Computed values

With DFT-HSE06, we obtain for the complex formed by Zn on the Ga site and a W-on-In substitution in InGaZnO₄ (space group P2/m) (cation-ordered cell, minimum-energy defect configuration for every charge state) (remark: its two charges lie on unlike sites or axes; not checked against measurements) a charge-state transition level (+/0) referenced to the VBM of 2.94 eV, a pressure derivative of the (+1/0) level position above the valence-band maximum of -22 meV/GPa and a linear pressure coefficient of E_CBM − ε(+1/0) of 45 meV/GPa.
With rev-vdW-DF2//r2SCAN+rVV10, we obtain for AlMe2Cl adsorbed on α-cristobalite SiO2(101) with 4.9 OCH3 per nm² (coverage 0.61 per nm², reacted: split into AlCH3Cl (on O) and C2H6 (with CH3 from the surface, unbound), 1 Al-C bond opened) (remark: not checked against measurements; counts from the monomer, though the vapour can be largely dimers; other products may be lower) a reactive adsorption energy from the gas (negative if exothermic) of -3.03 eV.
With RPBE on rescaled r2SCAN geometries, we obtain for a free-standing (0001) nanofilm (thickness 1.71 nm) of Ru (space group P6₃/mmc) (thickness: 8 atomic layers, top-side adsorbate: ordered F at 7.9 atoms/nm², temperature: 300 K, transport direction: [11̄00]) (remark: not checked against measurements) a conductance per unit width in the ballistic limit (Fermi energy shifted by -0.2 eV) of 29.7 G₀/nm, a conductance per unit width in the ballistic limit (Fermi energy shifted by -0.1 eV) of 30.3 G₀/nm, a conductance per unit width in the ballistic limit (Fermi energy shifted by +0.1 eV) of 30.3 G₀/nm and a conductance per unit width in the ballistic limit (Fermi energy shifted by +0.2 eV) of 31.7 G₀/nm.
With r2SCAN+rVV10, we obtain for a free-standing (-101) film of 8 cation layers cut from monoclinic (P21/c) HfO2 (at -3% biaxial strain, bare) (remark: not checked against measurements) an in-plane normal stress of the equally strained bulk along the 5.03 Å lattice vector (positive in tension) of -8.79 GPa, a bulk in-plane stress normal to the 5.03 Å cell axis at the film's strain (negative if compressive) of -12.13 GPa, a magnitude of the in-plane shear stress along the 5.03 Å cell edge in the bulk crystal at the same strain of 0.05 GPa, a surface stress along the 5.03 Å cell edge (tensile positive) of 1.30 N/m, a τ⊥ (surface stress normal to the 5.03 Å cell edge, tension positive) of 6.34 N/m and an absolute off-diagonal component of the surface stress tensor, with one axis along the 5.03 Å cell edge of 0.01 N/m.